## ordered BeHg<sub>0.5</sub>Zn<sub>0.5</sub>Se<sub>2</sub> (#8), (010) slab, 5.8 Å thick film
hybrid DFT (HSE06) results
mean distance to the nearest neighbour: 2.263 Å
distance between the film's outermost nuclei: 4.588 Å
shortest distance between two atoms: 2.161 Å

## LaMg<sub>5</sub>Y<sub>2</sub> (#139)
PET-OMAD-S (machine-learned potential) results
volume: 26.3 Å³/atom

## GeNb (#198), (001) slab, 15.3 Å thick film
DFT (PBEsol) results
work function: 4.16 eV

## Ga<sub>3</sub>VZn<sub>3</sub> (#166)
DFT (r2SCAN) results
lattice constant a: 5.280 Å
lattice constant c: 13.52 Å
density: 6.963 g/cm³
mean distance to the nearest neighbour: 2.640 Å
mean distance from Zn to its 10 nearest neighbours: 2.688 Å

## GeHgSe (#156)
optB88-vdW results
density of states within about 0.4 eV of the Fermi level: 0.193 states/eV per atom

## beta-BW (#63), (100) slab, 9.5 Å thick film
DFT (PBEsol) results
work function: 4.84 eV

## NbIr3 (P63/mmc), (10-10) surface, 9.6 Å film
DFT (r2SCAN) results
mean distance to the nearest neighbour: 2.681 Å
distance between the film's outermost nuclei: 7.737 Å
shortest distance between two atoms: 2.651 Å

## ordered Rb<sub>2</sub>Cd<sub>0.5</sub>Zn<sub>0.5</sub>Sn (#12), point defect Cu<sub>Zn</sub>, 1/4 substitution
DSH results
calculated widest gap near the Fermi level: 0.281 eV
net spin moment of the cell: 1 μB
largest spin moment on one atom: 0.150 μB

## Zr3AuC (Cmcm), neutral Au-on-Zr antisite (14-fold site), 30-atom cell
DFT (r2SCAN) results
remark: doubtful: a label or description may not fit the structure that was computed
mean outward shift of the defect site's first shell of neighbours: 0.011 Å

## CaCoF<sub>5</sub> (#15), point defect Sr<sub>Ca</sub>, 1/4 substitution
HSE12 results
remark: not the ground state
calculated widest gap near the Fermi level: 4.938 eV
calculated gap between filled and empty levels: 4.938 eV
net spin moment of the cell: 16 μB
largest spin moment on one atom: 3.366 μB

## RbTe (#55), neutral point defect Te<sub>i</sub>, Te-rich limit, 32-atom supercell
MS0 results
remark: doubtful: it includes the strain energy of another functional's geometry
formation energy: 1.34 eV

## Sn4GeSe10 (C2/m)
HSE03 results
calculated band gap: 0.86 eV

## Al<sub>5</sub>NiPd<sub>4</sub> (#123), (110) slab, 4.2 Å thick film
DFT (PBEsol) results
work function: 4.85 eV

## SrGeN2 (P21/c), (001) surface, 10.5 Å film
SCAN+rVV10 results
ionization energy: 3.38 eV

## Hf4TiVN4 (Cm)
SevenNet-0 (machine-learned potential) results
bulk modulus: 202 GPa

## AgAl<sub>4</sub>Cu<sub>15</sub> (#123), point defect Ge<sub>Al</sub> (site 2 of 2), 12.5% Ge substitution
DFT (r2SCAN) results
density of states within about 0.4 eV of the Fermi level: 0.268 states/eV per atom

## Au<sub>4</sub>Pt<sub>5</sub> (#139), neutral point defect V<sub>Pt</sub> (next to 6 Au and 6 Pt), periodic cell with 27 atoms
MVS results
density of states within about 0.4 eV of the Fermi level: 0.724 states/eV per atom

## ordered Ga<sub>0.4</sub>Al<sub>0.6</sub>P<sub>0.8</sub>As<sub>0.2</sub> (#44), (010) slab, 3.9 Å thick film
rSCAN results
electron affinity: 3.72 eV

## BeH<sub>2</sub> (#122), (110) slab, 8.3 Å thick film
PBEsol+D3 results
surface energy: 1.20 J/m2

## AuInMg<sub>2</sub> (#123), point defect Pb<sub>In</sub>, 1/8 substitution
DFT-LDA results
density of states within about 0.4 eV of the Fermi level: 0.351 states/eV per atom

## AlFeMnMoV (#160), (11-20) slab, 6.1 Å thick film
DFT (r2SCAN) results
work function: 4.86 eV

## InOY<sub>2</sub>Zr (#123), neutral point defect V<sub>Zr</sub>, periodic cell with 30 atoms
OFR2 results
density of states within about 0.4 eV of the Fermi level: 0.672 states/eV per atom

## RaGa2SiSe6 (P1), neutral H interstitial, 30-atom cell
hybrid DFT (HSE06) results
remark: doubtful
calculated widest gap near the Fermi level: 1.414 eV

## Mg<sub>2</sub>O<sub>6</sub>ScTa (#146), neutral point defect V<sub>Sc</sub>, 40-atom supercell, referenced to the pure elements
MACE-MPA-0 (machine-learned potential) results
formation energy: 12.11 eV

## fergusonite DyNbO<sub>4</sub>
optPBE-vdW results
net magnetic moment: 0.83 μB/atom

## Ge<sub>2</sub>Ni<sub>3</sub>PdSi<sub>2</sub>Ti<sub>2</sub> (#5)
PET-OMat-S (machine-learned potential) results
formation energy: -0.48 eV/atom

## HgMg<sub>3</sub>S<sub>6</sub>Zn<sub>2</sub> (#8), point defect In<sub>Mg</sub> (site 2 of 3), 1/9 substitution
DFT (PBEsol) results
substitution energy: 2.80 eV

## AlSi<sub>2</sub>Zr<sub>2</sub>, (100) slab, film thickness ~8 Å, plane indexed on the ordered lattice, Sn replacing the outermost Al atoms
DFT (PBEsol) results
mean distance to the nearest neighbour: 2.600 Å
height between the outermost atoms: 6.710 Å
distance from a replaced site to the nearest atom of the rest of the film: 2.829 Å

## AsCuSe<sub>2</sub>, (100) slab, film thickness ~8 Å, plane indexed on the ordered lattice, P replacing the outermost As atoms
HISS results
calculated smallest direct gap: 1.291 eV

## C11b AlCr<sub>2</sub> (#139), point defect Ge<sub>Al</sub>, 1/9 substitution
DFT (r2SCAN) results
lattice constant a: 2.930 Å
lattice constant c: 8.596 Å
mean distance from the doped site to its 14 nearest neighbours: 2.712 Å
change in volume per atom: -0.424 %

## InPtZn (#216)
PET-OMAD-S (machine-learned potential) results
shear modulus (Hill average): 17.92 GPa
Young's modulus (Hill average): 50.81 GPa
elastic constant C11: 126.7 GPa
elastic constant C12: 90.27 GPa
elastic constant C44: 17.73 GPa
Poisson's ratio (Hill average): 0.417

## CoIn (#191)
hybrid DFT (HSE06) results
density of states within about 0.2 eV of the Fermi level: 0.238 states/eV per atom
spin polarisation near the Fermi level: -8.89 %
largest spin moment on one atom: 1.874 μB